Simulation summary

Q: What does DD-PBE0 give for Sr3Zn3Bi2AsH3 [R3]?
A: The computed band-gap energy is 1.18 eV.

Q: What does HSE06 hybrid DFT give for CsRb2Ir3Te6 [Cm]?
A: The calculated density is 7.642 g cm⁻³, the mean NN distance is 2.924 Å, the a-axis length is 7.130 Å, the b-axis length is 12.35 Å, the cell length c is 8.465 Å and the β (conventional cell) is 106.3 °.

Q: What does HSE06 hybrid DFT give for MgNbCu4 [F-43m]?
A: The volume is 14.0 Å3/atom.

Q: What does WC give for Pb4SSe3 [Pmmm] (remark: doubtful: the gap is so narrow that the bands may be inverted)?
A: The directional harmonic mean hole mass ⟨1/mh*⟩⁻¹ is 0.105 m0.

Task: estimate the DFT (PBEsol) result for LaLuCo2Si2 [Imma] (+2.4% uniaxial strain along [100], other dimensions held) (remark: without LO-TO splitting).
Answer: ω_max(Γ) 374 cm⁻¹

Q: What does GFN1-xTB (tight binding) give for Al6As5Sb [P3m1]?
A: The lowest zone-centre optic mode frequency (negative when imaginary) is -27.19 cm⁻¹.

Task: estimate the TM result for Y3Zn2CdIn6 [C2/m] (remark: doubtful: it includes the strain energy of another functional's geometry).
Answer: enthalpy of mixing ΔH_mix from the P4/mmm end members YZnIn2 and YCdIn2 3.414 meV/atom

Task: estimate the SOGGA11-X result for Li6OTe2 [P-3m1].
Answer: computed band-gap energy 3.88 eV

Q: What does HSE06 hybrid DFT give for BaSr3Li4Sb4 [C2/m]?
A: The volume is 29.0 Å3/atom.

Task: estimate the DD-r2SCANH result for In6Te3Se2S [P1].
Answer: computed band-gap energy 1.36 eV

Q: What does DFT (PBEsol) give for Ta2Mn3Si [R-3m]?
A: The lowest zone-centre optic mode frequency (negative when imaginary) is 151.7 cm⁻¹.

Task: estimate the MACE-MPA-0 (machine-learned potential) result for CaAcGaO4 [I4mm].
Answer: elastic stiffness constant C44 70.46 GPa, Poisson's ratio from the Hill-averaged bulk and shear moduli 0.297, polycrystalline longitudinal elastic wave velocity vl 5.546 km/s, polycrystalline transverse sound velocity 2.982 km/s and Debye temperature from elastic constants 414.0 K